compound  system  theory  remark  impurity segregation energy with respect to the substitutional position in bulk Ir (negative = attractive) [eV]
Si at the Σ11 (113)[1-10] symmetric tilt grain boundary of fcc Ir  substituting for Ir 1.3 Å from the boundary plane, one solute atom per 0.86 nm²  DFT-r2SCAN  this method missed its lab check  -0.54